the gas-phase dissociative electron attachment e⁻ + SbClBr2 → SbClBr⁻ + Br
functional: r²SCAN-D4//ωB97X-D3(BJ)
remark: not checked against measurements; a ground state's spin is unsure
thermochemical threshold energy at 0 K: 0.91 eV

cubic C [Fd3̄m], Naᵢ, q = +1, defect density 1×10²⁰ cm⁻³, without phonon-carrier scattering
functional: HSE06 (partly with r²SCAN force constants) + T-matrix and Boltzmann transport
remark: the same calculation in r2SCAN missed its lab check on dopants that give free carriers; from a small supercell, whose images affect the defect strongly
mean phonon-defect scattering rate from the force-constant change alone (4 THz): 0.70 ns⁻¹
mean phonon-defect scattering rate from the force-constant change alone (6 THz): 3.9 ns⁻¹
mean phonon-defect scattering rate from the force-constant change alone (8 THz): 14 ns⁻¹
mean phonon-defect scattering rate from the force-constant change alone (12 THz): 82 ns⁻¹
mean phonon-defect scattering rate from the force-constant change alone (16 THz): 140 ns⁻¹
mean phonon-defect scattering rate from the force-constant change alone (24 THz): 240 ns⁻¹

bixbyite In₂O₃ [Ia3̄], Mn_In, charge +1, spin 3/2, on the In site with 6 O at a mean 2.18 Å, about S6 symmetry, nucleus: O with 4 In at 2.11 to 2.23 Å, 4.02 Å from the atom with the most spin, mean of 6 alike
functional: r²SCAN on HSE06 geometries
quadrupole coupling eQVzz/h of ¹⁷O: 1.61 MHz
net spin on the atom (in its Voronoi cell): 0.000 electrons

bare Ir(111) facet, reaction MoO2Cl2 → MoOCl2* + O* (dissociative adsorption), 1.02 nm² surface cell
functional: RPBE//r²SCAN+rVV10
remark: r2SCAN+rVV10 missed its lab check on barriers; a lower path may exist
activation barrier (from the adsorbed state): 0.15 eV
transition-state energy (relative to the separated reactants): 0.83 eV
reverse barrier: 0.32 eV
overall barrier (largest rise from any state to a later one): 0.83 eV

amorphous InGaZnO₄ with a low mass density of 4.75 g cm⁻³, Zn atom (bonded to 4 O; 3.49 Å from the defect) at interstitial H (charge +1; as a hydroxyl; nearest metals Ga at 2.5 Å, In at 2.8 Å, In at 2.9 Å, In at 3.0 Å and In at 3.0 Å)
functional: LAK on r²SCAN geometries
remark: such values missed their lab check; a learned potential made the glass; includes a lasting rearrangement of the glass
quadrupole coupling C_Q of ⁶⁷Zn: 17.0 MHz

Si₃Ge:Sb (P-4m2, [Sb] = 7.5×10²⁰ cm⁻³, 2.08% of Si sites), ordered alloy, periodic array of neutral dopants, site beside 2 Si and 2 Ge, at the undoped r2SCAN lattice, site symmetry mm2, no spin-orbit coupling
functional: HSE06 on r²SCAN geometries
remark: this method missed its lab check; another form is close in energy, and other methods may prefer it; the sampled k-points may miss some valleys
optical effective mass (undoped host with as many electrons in jellium): 0.428 m_e
unscreened plasma energy (undoped host with as many electrons in jellium): 1.56 eV

Y3Ni4B4C3 [I4/mmm], r2SCAN structure
functional: PBEsol + Boltzmann transport with a constant relaxation time
remark: the same calculation in r2SCAN missed its lab check on Hall coefficients for a constant mean free path
ordinary weak-field Hall coefficient at 295 K (negative if electron-like) (field along a): -4.52 ×10⁻¹⁰ m³/C
ordinary weak-field Hall coefficient at 295 K (negative if electron-like) (field along c): -5.54 ×10⁻¹⁰ m³/C
ordinary weak-field Hall coefficient at 295 K (negative if electron-like) (averaged over directions): -4.86 ×10⁻¹⁰ m³/C

N-doped amorphous In-Ga-O (one N_O, In:Ga = 3:1), at the oxygen site bound to gallium at 1.89 and 1.98 Å and to indium at 2.15 and 2.45 Å prior to defect formation
functional: DD-PBE0
remark: a learned potential made the glass; not checked against measurements, and a related check on crystals missed; a single hole may be bound too weakly; one site in one model
effective correlation energy U: -0.77 eV